We ran HISS+SOC on the (100) PbCs2Cl2Br2 surface [I4/mmm, no. 139] (8.4 Å film) and found that its calculated band gap is 3.19 eV.